Simulation summary

V_O near the a-HfO₂/1L-MoS₂ interface, interface 2, depth 3.0 Å into a-HfO₂, 4 hafnium neighbors | HSE06+D3(BJ) (remark: one site in one model; one charge is only metastable; this method missed its lab check) | vertical level above valence band of monolayer MoS2 (charge 0 to +1): 1.83 eV | relaxation energy after the vertical transition (charge 0 to +1): 0.98 eV | mass-weighted displacement ΔQ between the charge states (+1/0): 3.7 amu^½ Å